## CuPt2Fe (R-3m)
r2SCAN meta-GGA results
product of resistivity and electron mean free path along the least favourable axis: 14.1 ×10⁻¹⁶ Ω m²
spin polarization of the current: 17 %

## InZrFe2 (Pmma)
r2SCAN meta-GGA results
density of states at the Fermi level: 0.54 per eV per atom

## RuNi3Sc2 (P6_3/mmc)
r2SCAN meta-GGA results
reflectance (λ = 450 nm): 58 %
reflectance (λ = 550 nm): 60 %
reflectance (λ = 633 nm): 61 %
reflectance (λ = 650 nm): 60 %

## AgCuLa3 (Cmcm)
r2SCAN meta-GGA results
per-atom electron population of the occupied Ag(4d) states: 9.7
mean energy of the filled silver 4d states measured from the Fermi level: -5.23 eV

## Rh5Fe (Cmmm)
r2SCAN meta-GGA results
volume: 13.5 Å³/atom

## Zn2Pt3Ti2 (R-3m)
r2SCAN meta-GGA results
Pt–Zn nearest-neighbor distance: 2.54 Å
Ti–Pt nearest-neighbor distance: 2.58 Å

## LuCoO2 (R-3m)
r2SCAN+U results
⟨V_Bader⟩(Lu): 12.0 Å3
⟨V_Bader⟩(Co): 18.9 Å3
⟨V_Bader⟩(O): 13.9 Å3

## ordered K1.5Na0.5ThTe3 (C2/m)
r2SCAN+rVV10 results
⟨V_Bader⟩(K): 22.7 Å3
⟨V_Bader⟩(Na): 10.5 Å3
⟨V_Bader⟩(Th): 24.5 Å3
⟨V_Bader⟩(Te): 53.3 Å3

## ScCdAgCl6 (P-31c)
r2SCAN+rVV10 results
conduction-band effective mass: 4.00 m₀

## CeRbCl5 (C2/c)
HSE06 hybrid DFT results
calculated band-gap energy: 2.95 eV

## TaSr3O6 (P2_1/c)
r2SCAN meta-GGA results
11 component of the elastic stiffness tensor in Voigt notation: 175 GPa
12 component of the elastic stiffness tensor in Voigt notation: 86.5 GPa
13 component of the elastic stiffness tensor in Voigt notation: 72.5 GPa
22 component of the elastic stiffness tensor in Voigt notation: 177 GPa
23 component of the elastic stiffness tensor in Voigt notation: 64.6 GPa
33 component of the elastic stiffness tensor in Voigt notation: 159 GPa

## NaCa2PbCl8 (P2/m)
r2SCAN+rVV10 shifted to the HSE06 gap results
calculated blueshift of the absorption onset from the bandgap: 0.07 eV
direct absorption onset at α = 10 μm⁻¹: 0.89 eV
absorption coefficient at 589 nm from direct transitions: 5.6 per μm
photovoltaic efficiency limit of a 0.5 μm film from direct optical transitions: 17.3 %

## Ca7SeCl12 (R-3)
r2SCAN+rVV10 results
m_e* in the ab plane: 0.95 m₀
m_e*[001]: 1.1 m₀

## PtHo3 (Pnma)
r2SCAN meta-GGA results
Ho–Pt nearest-neighbor distance: 2.77 Å

## Ga3La2Si2 (C2/m)
r2SCAN meta-GGA results
PDOS(E_F) of lanthanum 5d orbitals per eV per atom of La: 0.45
PDOS(E_F) of lanthanum 4f orbitals per eV per atom of La: 0.072
PDOS(E_F) of gallium 4s orbitals per eV per atom of Ga: 0.056
PDOS(E_F) of gallium 4p orbitals per eV per atom of Ga: 0.21
PDOS(E_F) of silicon 3p orbitals per eV per atom of Si: 0.18

## YbAg (Pm-3m)
r2SCAN meta-GGA results
ω_p: 5.47 eV
rms electron group velocity at E_F: 5.35 ×10⁵ m/s
ρλ: 9.32 ×10⁻¹⁶ Ω m²

## MoVTi2 (F-43m)
r2SCAN+SOC results
spin magnetization: 0.51 T

## BaCl2F8 (I-4)
r2SCAN meta-GGA results
Cl–F nearest-neighbor distance: 1.77 Å
Ba–F nearest-neighbor distance: 2.69 Å

## Pr2TeS2 (P-3m1)
r2SCAN+rVV10 results
m_e* in the ab plane: 0.48 m₀
m_e*[001]: 0.81 m₀

## Ni8MgLa3 (R3m)
r2SCAN meta-GGA results
⟨V_Bader⟩(La): 19.5 Å3
⟨V_Bader⟩(Mg): 6.3 Å3
⟨V_Bader⟩(Ni): 15.1 Å3

## Sr8CaCu4Re3O24 (Pm-3m)
r2SCAN shifted to the HSE06 gap results
absorption coefficient at 589 nm from direct transitions: 0.00 per μm
photovoltaic efficiency limit of a 0.5 μm film from direct optical transitions: 20.4 %

## OsCe6Br10 (P-1)
r2SCAN+U results
hole effective mass at 8° from the c axis: 8.9 m₀
hole eff. mass (17° from [1−10]): 20 m₀

## SnVNb6 (Pm-3)
r2SCAN meta-GGA results
μ_0M: 0.057 T
P(E_F): -27 %

## SnCrTe4 (Imma)
r2SCAN+rVV10 results
magnetic moment per atom: 0.00 Bohr magnetons per atom

## Rh4AuGa3 (P4/mmm)
r2SCAN meta-GGA results
bandgap calculated with spin–orbit coupling (SOC): 0.00 eV

## Mg2SrSi2 (I4/mmm)
r2SCAN meta-GGA results
unscreened free-carrier plasma energy ħω_p: 2.62 eV
minimum principal-axis bare plasma energy ħω_p,min: 2.54 eV
lowest plasmon frequency: 13.08 eV
solar absorptivity of the opaque material: 56 %
visible light transmission (VLT) through a 10 nm film: 23 %
width of the hyperbolic region: 0.00 eV

## PdC10N2H8Br2Cl2 (P-1)
r2SCAN+rVV10 results
Br quadrupolar coupling constant C_Q (absolute value): 567 MHz
highest zero-field quadrupole resonance frequency of the Br nuclei: 284 MHz
Cl-site V_zz: 18.3 ×10²¹ V/m²
EFG asymmetry (Cl): 0.13
Cl quadrupolar coupling constant C_Q (absolute value): 36.2 MHz
highest zero-field quadrupole resonance frequency of the Cl nuclei: 18.2 MHz

## Cr2MnNa2Se6 (C2/m)
HSE06 hybrid DFT results
calculated band-gap energy: 0.30 eV

## C23H16O (P-1)
HSE06 hybrid DFT results
calculated direct gap E_g^dir: 3.27 eV
bandgap calculated with spin–orbit coupling (SOC): 3.25 eV

## Al2Pt9Mg (P4/mmm)
r2SCAN meta-GGA results
Al quadrupolar coupling constant C_Q (absolute value): 0.379 MHz
highest zero-field quadrupole resonance frequency of the Al nuclei: 0.114 MHz

## ZrSc3Si8 (Pmm2)
r2SCAN meta-GGA results
closest Si–Si contact distance: 2.35 Å
Sc–Si nearest-neighbor distance: 2.71 Å
Zr–Si nearest-neighbor distance: 2.74 Å

## ZrMoP (Pnma)
r2SCAN meta-GGA results
average QTAIM charge of Zr: 1.45 e
average QTAIM charge of Mo: 0.10 e
average QTAIM charge of P: -1.55 e